Task: estimate the DD-PBE0 on HSE06 geometries result for Ca on Hf's site next to a vacancy of O in monoclinic HfO2 (P21/c) (charge -1, spin 1/2, on the O site with 3 Hf at a mean 2.08 Å, about C1 symmetry, nucleus: Ca with 6 O at 2.18 to 2.35 Å, part of the defect, 4.01 Å from the atom with the most spin).
Answer: quadrupole coupling constant e²qQ/h of ⁴³Ca -4.80 MHz and N↑ − N↓ in the atom's Voronoi cell 0.125 electrons

Task: estimate the r2SCAN on HSE06 geometries result for Ca on Al's site next to Zn on Al's site in wurtzite AlN (P63mc) (charge -1, spin 1/2, about Cs symmetry, nucleus: Ca with 5 N at 2.18 to 2.89 Å, part of the defect, 2.19 Å from the atom with the most spin).
Answer: quadrupole coupling constant e²qQ/h of ⁴³Ca -2.14 MHz and N↑ − N↓ in the atom's Voronoi cell 0.040 electrons

Q: What does r2SCAN on HSE06 geometries give for a calcium-for-aluminum substitution adjacent to a carbon-for-aluminum substitution in α-aluminum(III) oxide (charge -3, spin 1/2, about C1 symmetry, nucleus: Ca with 6 O at 2.06 to 2.40 Å and 1 C at 2.75 Å, part of the defect, 2.75 Å from the atom with the most spin)?
A: The quadrupole coupling constant e²qQ/h of ⁴³Ca is -5.15 MHz and the N↑ − N↓ in the atom's Voronoi cell is 0.002 electrons.

Q: What does PBEsol on HSE06 geometries give for a calcium-for-gallium substitution adjacent to a boron-for-gallium substitution in gallium mononitride (charge 0, spin 1/2, about Cs symmetry, nucleus: Ca with 4 N at 2.22 to 2.29 Å, part of the defect, 3.14 Å from the atom with the most spin)?
A: The quadrupole coupling constant e²qQ/h of ⁴³Ca is -1.69 MHz and the N↑ − N↓ in the atom's Voronoi cell is 0.001 electrons.